{"formula": "gaseous YCl3(py)", "case": "name: trichloro(pyridine)yttrium", "xc": "G0W0@ωB97X-D3(BJ)//ωB97X-D3(BJ)", "remark": "not checked against measurements", "E_B of occupied level 13 (numbered from the HOMO, degenerate levels grouped) [eV]": 17.5, "E_B of occupied level 14 (numbered from the HOMO, degenerate levels grouped) [eV]": 17.7, "E_B of occupied level 15 (numbered from the HOMO, degenerate levels grouped) [eV]": 19.2, "E_B of occupied level 16 (numbered from the HOMO, degenerate levels grouped) [eV]": 22.0, "E_B of occupied level 17 (numbered from the HOMO, degenerate levels grouped) [eV]": 23.3, "E_B of occupied level 18 (numbered from the HOMO, degenerate levels grouped) [eV]": 25.7}
{"formula": "gallium zinc oxide (amorphous, 1 Ga per 1 Zn)", "case": "O atom (bonded to 2 Ga and 2 Zn; 3.35 Å from the defect) at an O vacancy (charge 0; the missing O was bonded to 2 Ga and 1 Zn; nearest metals Ga at 1.4 Å, Zn at 1.8 Å, Ga at 2.0 Å, Zn at 3.1 Å and Zn at 3.2 Å)", "xc": "r²SCAN", "remark": "such values missed their lab check; a learned potential made the glass", "nuclear quadrupole coupling constant C_Q of ¹⁷O [MHz]": 3.64, "asymmetry parameter of the nuclear quadrupole interaction": 0.64}